Simulation summary

Formula  System  Theory  Remark  Result
oxidative addition reaction Pt(CH3)2 + SiHCl3 → PtH(SiCl3)(CH3)2 in the gas phase  -  PBE0-D3(BJ)//ωB97X-D3(BJ)  the same calculation in ωB97M-V missed its lab check on transition metals' reaction enthalpies; a species has a lower, rearranged form; the bond is only partly broken in the product  reaction enthalpy at 298 K -106.7 kJ/mol
oxidative addition reaction Rh(acac)(g) + HBr(g) → RhH(acac)Br(g)  acac: acetylacetonate  r2SCAN-D4//ωB97X-D3(BJ)  the same calculation in ωB97M-V missed its lab check on transition metals' reaction enthalpies; a ground state's spin is unsure  reaction enthalpy at 298 K -225.1 kJ/mol
oxidative addition reaction Pt(CH3)2 + H2S → PtH(CH3)2(SH) in the gas phase  -  r2SCAN-D4//ωB97X-D3(BJ)  the same calculation in ωB97M-V missed its lab check on transition metals' reaction enthalpies; a species has a lower, rearranged form; the path may end in a higher isomer of the product  reaction enthalpy at 298 K -81.0 kJ/mol
vapor-phase conversion of Al(CH3)2Cl to Al(CH3CH(CH3)O)(CH3)Cl by protonolysis with CH3CH(CH3)OH (byproduct CH4)  -  r2SCAN-D4//ωB97X-D3(BJ)  -  reaction enthalpy at 298 K -143.9 kJ/mol
ligand redistribution TaI5(g) + SiCl4(g) → TaClI4(g) + SiCl3I(g)  -  PBE0-D3(BJ)//ωB97X-D3(BJ)  not checked against measurements  reaction enthalpy at 298 K 3.9 kJ/mol
ligand redistribution InCl3(g) + SiH(CH3)3(g) → InHCl2(g) + SiCl(CH3)3(g)  -  PW6B95-D3(BJ)//ωB97X-D3(BJ)  not checked against measurements  reaction enthalpy at 298 K -24.7 kJ/mol
ligand redistribution WOCl4(g) + In(CH3)3(g) → WO(CH3)Cl3(g) + In(CH3)2Cl(g)  -  ωB97M-V//ωB97X-D3(BJ)  not checked against measurements  reaction enthalpy at 298 K -65.3 kJ/mol; Gibbs energy of reaction at 100 °C and 1 bar -65.9 kJ/mol; Gibbs energy of reaction at 200 °C and 1 bar -66.5 kJ/mol; Gibbs energy of reaction at 300 °C and 1 bar -67.0 kJ/mol; Gibbs energy of reaction at 400 °C and 1 bar -67.6 kJ/mol
gas-phase addition of Si2H6 to Ta((CH3)3CN)(N(CH3)2)3 to give Ta(SiH3NC(CH3)3)(N(CH3)2)3(SiH3) (with Si2H6 as the second reactant)  -  PW6B95-D3(BJ)//ωB97X-D3(BJ)  not checked against measurements  reaction enthalpy at 298 K -30.0 kJ/mol
the gas-phase protolysis Al(CH3)2I + HI → Al(CH3)I2 + CH4  -  CCSD(T)//ωB97X-D3(BJ)  -  reaction enthalpy at 298 K -147.1 kJ/mol
insertion reaction ScCl3 + SiHCl → Sc(SiHCl2)Cl2 in the gas phase  -  PW6B95-D3(BJ)//ωB97X-D3(BJ)  the same calculation in ωB97M-V missed its lab check on transition metals' reaction enthalpies; a species has a lower isomer; the bond is only partly broken in the product  reaction enthalpy at 298 K -133.6 kJ/mol
gas-phase ligand exchange AlF3 + Si(CH3)3(N(CH3)2) → Al(N(CH3)2)F2 + SiF(CH3)3  -  PW6B95-D3(BJ)//ωB97X-D3(BJ)  not checked against measurements  reaction enthalpy at 298 K -21.4 kJ/mol
gas-phase reaction between Mo(N(CH3)2)4 and Si2H6 that forms MoH(N(CH3)2)3 and CH3N(CH3)SiH2SiH3  -  PBE0-D3(BJ)//ωB97X-D3(BJ)  not checked against measurements  reaction enthalpy at 298 K 36.4 kJ/mol
the gas-phase ligand exchange MoHCp(CO)3 + Al(CH3)3 → MoH(CH3)(CO)3 + Al(CH3)2Cp  -  ωB97M-V//ωB97X-D3(BJ)  not checked against measurements  reaction enthalpy at 298 K 256.5 kJ/mol; Gibbs energy of reaction at 100 °C and 1 bar 245.8 kJ/mol; Gibbs energy of reaction at 200 °C and 1 bar 242.4 kJ/mol; Gibbs energy of reaction at 300 °C and 1 bar 238.9 kJ/mol; Gibbs energy of reaction at 400 °C and 1 bar 235.3 kJ/mol
reaction of SiBr4 with SiH2Cl2 to form SiHCl2SiBr3 and HBr in the gas phase  -  ωB97M-V//ωB97X-D3(BJ)  not checked against measurements  reaction enthalpy at 298 K 80.9 kJ/mol; Gibbs energy of reaction at 100 °C and 1 bar 82.1 kJ/mol; Gibbs energy of reaction at 200 °C and 1 bar 83.2 kJ/mol; Gibbs energy of reaction at 300 °C and 1 bar 84.4 kJ/mol; Gibbs energy of reaction at 400 °C and 1 bar 85.6 kJ/mol
gas-phase protolysis TaH2Cp2Cl + HCl → TaHCp2Cl2 + H2  -  r2SCAN-D4//ωB97X-D3(BJ)  the same calculation in ωB97M-V missed its lab check on transition metals' reaction enthalpies  reaction enthalpy at 298 K -81.9 kJ/mol
gas-phase reaction HfCp2Cl2 + cyclo[CH2SiH2CH2SiH2] → Hf(CH2SiH2CH2SiH2(cyclo[CHCHCHCHCH]))CpCl2  second reactant: a molecular model of a carbosilane ring of two Si; surface modeled: a low-k organosilicate  PBE0-D3(BJ)//ωB97X-D3(BJ)  not checked against measurements  reaction enthalpy at 298 K 39.8 kJ/mol